Calculated properties

The (100) face of RuIr5 [Cmmm] (3.8 Å film) was studied in DFT-HSE06 (remark: doubtful: it includes the strain energy of another functional's geometry), where its surface energy equals 3.43 J/m2. Within DFT-PBEsol, the (110) face of HfTi2V2N5 [I4/mmm] (8.5 Å film) is found to have a surface energy of 1.31 J/m2. Within PBEsol+D3, the (010) face of BiTeS [C2/m] (6.4 Å film) (remark: doubtful: it includes the strain energy of another functional's geometry) is found to have a surface energy of 0.71 J/m2. The (110) face of BeCN2 [I-42d] (5.4 Å film) was studied in MACE-MPA-0+D3(BJ) (machine-learned potential), where its surface energy equals 0.25 J/m2.